DFT-r2SCAN gives the lanthanum silver carbide La₄Ag₂C (C2/m) an E_coh of 4.39 eV per atom, an electronic DOS g(EF) of 0.68 per eV per atom, an unenhanced Sommerfeld coefficient γ of 11.27 mJ/(mol K²) and a ρ of 6.69 g/cm3.

DFT-r2SCAN gives intermetallic Ta₁₁Nb (Cmmm) a first (lowest) plasmon energy of 20.21 eV.

DFT-r2SCAN predicts that intermetallic CuAuAl₄ (P4/mmm) has a principal EFG component Vzz at the Au site of -9.48 ×10²¹ V/m², an Au-site field-gradient asymmetry parameter of 0.00, an Au NQCC (absolute value) of 125 MHz and a highest zero-field quadrupole resonance frequency of the Au nuclei of 62.7 MHz.

r2SCAN+U+rVV10 predicts that K6Co3Cl14 (P1) has a mean Bader atomic volume of potassium of 20.7 Å^3, a mean Bader atomic volume of cobalt of 11.1 Å^3 and a mean Bader atomic volume of chlorine of 33.0 Å^3.